C10H4N4S4 in P21/c was studied in HSE06+D3, where its shortest bond length from C to its first coordination sphere equals 1.079 Å and its distance from C to its farthest first-shell neighbor equals 1.441 Å. C4H6O2 in P21/c was studied in HSE06+D3, where its shortest bond length from C to its first coordination sphere equals 1.086 Å and its distance from C to its farthest first-shell neighbor equals 1.504 Å. Si3C4 in C2/m was studied in hybrid DFT (HSE06), where its shortest bond length from C to its first coordination sphere equals 1.562 Å and its distance from C to its farthest first-shell neighbor equals 1.921 Å. Ti6C3S2 in C2/m was studied in DFT (r2SCAN), where its shortest bond length from C to its first coordination sphere equals 2.088 Å and its distance from C to its farthest first-shell neighbor equals 2.168 Å. FeCrNa6Si2C2O14 in Pm was studied in hybrid DFT (HSE06) (remark: not the ground state), where its shortest bond length from C to its first coordination sphere equals 1.262 Å and its distance from C to its farthest first-shell neighbor equals 1.290 Å. CClF3 in Cmc21 (at a pressure of 6 GPa) was studied in HSE06+D3 (remark: doubtful: two programs disagree under rVV10), where its shortest bond length from C to its first coordination sphere equals 1.330 Å, its distance from C to its farthest first-shell neighbor equals 1.331 Å and its (V − V_0)/V_0 equals -26.89 %. Ag2CO3 in P21/m was studied in DFT (r2SCAN), where its shortest bond length from C to its first coordination sphere equals 1.288 Å and its distance from C to its farthest first-shell neighbor equals 1.302 Å.